DFT results

With SCAN, we obtain for ZnInAsSe (space group R3m) a mean electron effective mass of 0.05 electron masses.